Calculated properties

gaseous LaH(OiPr)2⁻ (doublet, anion of: hydridodiisopropoxolanthanum) was studied in ωB97X-D3(BJ), where its Hirshfeld charge on the La atom equals 0.15 e, its Hirshfeld charge on the lone H on the central La equals -0.32 e, its Hirshfeld charge on each isopropoxo ligand equals -0.41 e, its Hirshfeld spin population on the La atom equals 0.95, its Hirshfeld spin population on the lone H on the central La equals 0.01 and its Hirshfeld spin population on each isopropoxo ligand equals 0.02.